{"compound": "non-crystalline In–Ga–Zn oxide with [In]:[Ga]:[Zn] = 1:3:2", "system": "In atom (bonded to 5 O; 3.11 Å from the defect) at interstitial H (charge +1; as a hydroxyl; nearest metals Zn at 2.3 Å, In at 2.6 Å, Ga at 2.8 Å, Zn at 2.9 Å and Ga at 2.9 Å)", "method": "HSE06 on r2SCAN geometries", "remark": "such values missed their lab check, which had only other elements; a learned potential made the glass; includes a lasting rearrangement of the glass; the sign means little, as η is near 1", "C_Q(¹¹⁵In) [MHz]": -258}
{"compound": "gallium(III) nitride (GaN)", "system": "complex formed by a scandium substitutional on gallium and an iron substitutional on gallium, charge 0, spin 5/2, about C1 symmetry, nucleus: Ga with 4 N at 1.94 to 1.95 Å, 3.16 Å from the atom with the most spin, mean of 2 alike", "method": "HSE06", "C_Q(⁶⁹Ga) [MHz]": 2.71, "quadrupolar asymmetry parameter η_Q": 0.59, "∫(ρ↑ − ρ↓) dV over the atom's Voronoi cell [electrons]": 0.009, "local s-channel spin population (PAW-sphere projection) [electrons]": 0.002, "p-projected spin magnetization within the atom's PAW sphere [electrons]": 0.004, "d-orbital spin population in the atom's PAW sphere [electrons]": 0.004}
{"compound": "TiCpCl3 adsorbed on Al-terminated γ-TiAl(110) precovered with 7.3 Cl per nm²", "system": "surface cell area 1.37 nm²", "method": "RPBE//rev-vdW-DF2", "remark": "the same calculation in rev-vdW-DF2 missed its lab check on clean surfaces; the surface itself rearranges; may include the slab's own magnetism; the layer rearranges into a lower form than its reference; the search may have missed a lower arrangement of the layer; may include a further rebuilding of the surface; the layer is metastable", "energy of adsorption (negative = exothermic) [eV]": 0.24, "change in adsorption energy relative to the clean surface (positive = weaker binding) [eV]": 0.45}
{"compound": "a shorted capacitor of wurtzite Al0.67Sc0.33N (0001) between Pt(111) electrodes", "system": "8 cation planes thick, ordered alloy with zigzag chains of the rarer cation, fcc Pt strained to fit the film, abrupt single-domain model, with Mo in place of the metal of the electrode's first plane at its top interface, polarized toward the top interface, planes counted from the interface that the polarization points away from", "method": "r2SCAN+rVV10", "remark": "not checked against measurements; an electrode reconstructed", "mean net Bader charge on the cations of cation layer 1 [e]": 2.23, "mean net Bader charge on the cations of cation layer 2 [e]": 2.23, "mean net Bader charge on the cations of cation layer 3 [e]": 2.23, "mean net Bader charge on the cations of cation layer 4 [e]": 2.23, "mean net Bader charge on the cations of cation layer 5 [e]": 2.23, "mean net Bader charge on the cations of cation layer 6 [e]": 2.23}
{"compound": "clean (110) surface of InP", "system": "reaction NH3 → NH2* + H* (dissociative adsorption), 1.47 nm² surface cell", "method": "RPBE//r2SCAN+rVV10", "remark": "not checked against measurements", "adsorption energy of the reactant before it reacts (negative values mean binding) [eV]": -0.72, "reaction energy relative to the separated reactants [eV]": 0.98, "best-site reaction energy, separated reactants to product (best of the sites found) [eV]": 0.28}
{"compound": "AuAl2", "space_group": "Fm-3m", "system": "free-standing 1.1 nm thick (100) film, 7 atomic layers, both faces Al-terminated, 300 K, current along [011]", "method": "r2SCAN", "remark": "not checked against measurements", "width-normalised ballistic conductance for a chemical potential shift of -0.2 eV [G₀/nm]": 9.70, "width-normalised ballistic conductance for a chemical potential shift of -0.1 eV [G₀/nm]": 9.88, "width-normalised ballistic conductance for a chemical potential shift of +0.1 eV [G₀/nm]": 9.63, "width-normalised ballistic conductance for a chemical potential shift of +0.2 eV [G₀/nm]": 9.39}
{"compound": "hafnium diboride (HfB₂)", "space_group": "P6/mmm", "system": "sodium diffusing by the vacancy mechanism, at a Hf lattice site with a paired Hf vacancy, rich limits bounded by the pure elements or by spontaneously forming vacancies, no competing compounds included", "method": "r2SCAN", "remark": "this method missed its lab check; may not be converged with the cell's size; diffusion in real samples may be far faster", "activation energy for diffusion including vacancy formation in the hafnium-rich limit [eV]": 10.67, "activation energy for diffusion including vacancy formation in the boron-rich limit [eV]": 7.46}
{"compound": "gas-phase oxidative addition of CH₃CH₂I to Mo(CH₂CHCHCH₂)₂ to form Mo(CH₂CHCHCH₂)₂(C₂H₅)I", "method": "PW6B95-D3(BJ)//ωB97X-D3(BJ)", "remark": "the same calculation in ωB97M-V missed its lab check on transition metals' reaction enthalpies; the path may end in a higher isomer of the product", "molar reaction enthalpy Δ_rH at T = 298 K [kJ/mol]": -178.0}
{"compound": "Nb₂O₅ (amorphous)", "system": "reaction Nb-O + CH3OH → Nb-OCH3 + H-O of one molecule with one Nb-O bond, for one representative 2.15 Å Nb–O bond, attacked Nb coordinated by 6 O, leaving O by 3 Nb, at 118° and 131° to the breaking bond", "method": "PBE0-D3(BJ) on r2SCAN+rVV10 geometries", "remark": "a learned potential made the glass", "calculated E_g(Γ) before the molecule arrives [eV]": 4.87, "calculated zone-center band gap of the supercell with the intact molecule next to the reaction site [eV]": 4.90}
{"compound": "a free-standing (110) film of 8 cation layers cut from monoclinic (P21/c) Hf0.5Zr0.5O2", "system": "Hf and Zr in alternate planes, with 3 × (O added as a peroxide) on each face per 38 Å² cell", "method": "r2SCAN+rVV10", "remark": "not checked against measurements", "separation of cation layers 1 and 2 (layer 1 at the face with the higher vacuum level) [Å]": 1.469, "separation of cation layers 2 and 3 (layer 1 at the face with the higher vacuum level) [Å]": 2.121, "separation of cation layers 3 and 4 (layer 1 at the face with the higher vacuum level) [Å]": 1.529, "separation of cation layers 4 and 5 (layer 1 at the face with the higher vacuum level) [Å]": 2.110, "separation of cation layers 5 and 6 (layer 1 at the face with the higher vacuum level) [Å]": 1.506, "separation of cation layers 6 and 7 (layer 1 at the face with the higher vacuum level) [Å]": 2.166}
{"compound": "Si-N bond breaking by aqueous N(CH₃)₄⁺/OH⁻ etchant in the Si nitride model cluster Si(NHSiH₃)(NH₂)₂-NH₂", "system": "3 additional explicit water molecules, 1 M preassociated etchant, associative pathway", "method": "LC-ωPBE-D3(BJ)/SMD//B3LYP-D4", "remark": "this method missed its lab check; the change with temperature is unreliable; ωB97M-V's Si-N barriers are far below those from measured etch rates", "log10 k (Eyring, per bond, k in s⁻¹, 80 °C, 1 M preassociated etchant)": 1.0}
{"compound": "wurtzite AlN", "space_group": "P63mc", "system": "C on N's site next to Ga on Al's site, charge -1", "method": "r2SCAN", "average partial charge from Bader analysis of 3 aluminum atoms 2.3 Å away from the defect center [e]": 2.38, "average partial charge from Bader analysis of 3 nitrogen atoms 2.5 Å away from the defect center [e]": -2.23, "average partial charge from Bader analysis of 2 nitrogen atoms 3.3 Å away from the defect center [e]": -2.42, "average partial charge from Bader analysis of 4 aluminum atoms 3.3 Å away from the defect center [e]": 2.41, "average partial charge from Bader analysis of 3 nitrogen atoms 3.9 Å away from the defect center [e]": -2.42, "Bader charge of one Al atom 3.9 Å from the defect center [e]": 2.42}
{"compound": "Br₂-induced oxidation in water of the Ga–N linkage in a GaCl₂(H₂O)–NH₂ cluster representing GaN", "system": "3 extra explicit H2O, [etchant] = 1 M, multistep oxidation pathway", "method": "LC-ωPBE-D3(BJ)/SMD//B3LYP-D4", "remark": "this method missed its lab check; the change with temperature is unreliable; a lower path may exist; rough, as its top isn't a saddle; the metal has fewer neighbors than in many solids, so may react far more easily than its film; the metal may hold too few waters; ωB97M-V's barriers on metals are below measured ones", "log₁₀(k_TST/s⁻¹) per bond (80 °C, [etchant] = 1 M)": -1.7}
{"compound": "a-Al₂O₃/β-Ga₂O₃(2̄01)", "system": "Ga atom (bonded to 5 O at 1.95 to 2.23 Å and 1 Ga at 2.61 Å; 1.9 Å from the defect's centre; 2.1 Å into the β-Ga2O3 from the interface) at an O vacancy (charge 0; 0.8 Å into the β-Ga2O3 from the interface) in a stack", "method": "PBEsol ΔSCF on HSE06 geometries", "remark": "atoms' shifts narrowly missed their lab check; one small model of the interface; the glass has partly ordered", "E_B shift of Ga 2p referenced to the mean line in β-Ga₂O₃ without the defect [eV]": -0.28, "initial-state part of the Ga 2p shift (relative to the mean line inside the β-Ga2O3 without the defect) [eV]": 0.24, "final-state (screening) part of the Ga 2p shift (relative to the mean line inside the β-Ga2O3 without the defect) [eV]": -0.52}
{"compound": "aqueous cleavage of the Si-Si bond of SiH(OSiH3)(SiH3)-SiH3 (a cluster model of silicon's native oxide) by F⁻ with NH4⁺", "system": "3 additional explicit water molecules, 1 M preassociated etchant, associative pathway", "method": "PBE0-D3(BJ)/SMD//B3LYP-D4", "remark": "this method missed its lab check; the change with temperature is unreliable", "log10 k (Eyring, per bond, k in s⁻¹, 80 °C, 1 M preassociated etchant)": -0.6}
{"compound": "bixbyite In2O3", "space_group": "Ia-3", "system": "Al on In's site next to Mo on In's site, charge +1, spin 1, on the In site with 6 O at a mean 2.18 Å and the In site with 6 O at a mean 2.19 Å, about C1 symmetry, nucleus: In with 6 O at 2.16 to 2.28 Å, 3.38 Å from the atom with the most spin", "method": "HSE06", "C_Q(¹¹⁵In) [MHz]": 181, "quadrupolar asymmetry parameter η_Q": 0.26, "∫(ρ↑ − ρ↓) dV over the atom's Voronoi cell [electrons]": 0.010, "local s-channel spin population (PAW-sphere projection) [electrons]": 0.008, "p-projected spin magnetization within the atom's PAW sphere [electrons]": 0.003, "d-orbital spin population in the atom's PAW sphere [electrons]": 0.001}
{"compound": "unsupported 6-cation-layer ZrO₂ (010) slab cleaved from the centrosymmetric orthorhombic Pbcn phase", "system": "indices for (a, b, c) = (5.0, 5.6, 5.2) Å, 1 H₂O(ads) per 26 Å² on each side", "method": "r2SCAN+rVV10", "remark": "not checked against measurements; the Pbcn crystal isn't quite a minimum; it may have no barrier to the lower form; sensitive to the arrangement of H; only metastable; the k-mesh can miss a band edge", "EA (bulk band edge, mean of both faces) [eV]": 2.46}
{"compound": "AlOs", "space_group": "Pm3̄m", "system": "cobalt substitutional on osmium", "method": "r2SCAN", "QTAIM atomic charge q(Co) [e]": -1.04, "magnetic moment on the Co atom [Bohr magnetons]": 0, "relaxation volume [Å3]": -3.3, "nearest Co–Al separation [Å]": 2.56, "nearest Co–Os separation [Å]": 2.99}
{"compound": "the reaction Al(CH3)2Cl* → Al(CH3)Cl* + CH3* on Al-terminated RuAl(100) precovered with 6.5 CH3 per nm²", "system": "1.07 nm² cell", "method": "rev-vdW-DF2", "remark": "this method missed its lab check on clean surfaces' barriers; an adsorbed state may be short-lived; the saddle has no imaginary mode on a rigid slab; the layer rearranges into a higher form than its reference, and a lower one may exist", "activation barrier relative to the adsorbed reactant [eV]": 1.36}
{"compound": "WO₃ (amorphous)", "system": "one H2 molecule, most favorable site in one cell, center to nearest glass atom 2.9 Å before insertion, shortest contact after insertion 2.67 Å for H–O", "method": "r2SCAN on r2SCAN+rVV10 geometries", "remark": "not checked against measurements; a learned potential made the glass; its cells are open ones, with large voids; a structure isn't fully relaxed", "incorporation energy E_inc (free-gas reference, negative means bound) [eV]": -0.04}
{"compound": "monolayer SnS₂ supported by a polar CuGaP₂Se₆ monolayer", "system": "√3×√3/1×1 supercell, twist angle 30°, polar layer strained to match, its polarization pointing toward SnS₂, which is on its Cu side", "method": "optB86b-vdW", "remark": "not checked against measurements", "valence band offset (SnS₂ VBM minus polar-layer VBM) [eV]": -1.129, "top of the SnS₂ valence band referred to the vacuum level under the polar layer [eV]": -6.955, "conduction band edge difference (SnS₂ minus polar layer) [eV]": -0.314, "SnS₂ CBM referenced to the vacuum level on the polar-layer side [eV]": -5.382}
{"compound": "GaP(110) surface without adsorbates", "system": "neutral Ge atom on Ga's site, 1.25 nm² surface cell", "method": "rev-vdW-DF2//r2SCAN+rVV10", "remark": "r2SCAN+rVV10 missed its lab check", "E_seg (layer 6 → top layer), negative if favorable [eV]": -0.84, "ΔE_seg from layer 6 to layer 2, negative when the atom prefers layer 2 [eV]": -0.34, "energy change on moving the atom from the sixth layer to the third layer [eV]": -0.26, "ΔE_seg (L6 → L4), <0 favourable [eV]": -0.13}
{"compound": "splitting of the Si–O linkage of Si(NH₂)₂(OH)-OSiH₃ (a molecular model of silicon oxynitride) by the H₂PO₄⁻ anion in aqueous media", "system": "explicit solvation by 3 further H2O, 1 mol dm⁻³ etchant, by an associative mechanism", "method": "PBE0-D3(BJ)/SMD//B3LYP-D4", "remark": "this method missed its lab check; probably overstates the barrier, as another protonated group would leave first", "Gibbs free energy of activation ΔG‡ at 25 °C for the greatest climb from the reactants or any previously reached minimum (whether or not on the path) [kJ/mol]": 62.8, "log₁₀(k_TST/s⁻¹) per bond (25 °C, [etchant] = 1 M)": 1.8}
{"compound": "gaseous MnCp(OH2)", "system": "name: aqua(cyclopentadienyl)manganese", "method": "ωB97M-V//ωB97X-D3(BJ)", "remark": "not checked against measurements", "adiabatic IE [eV]": 5.14}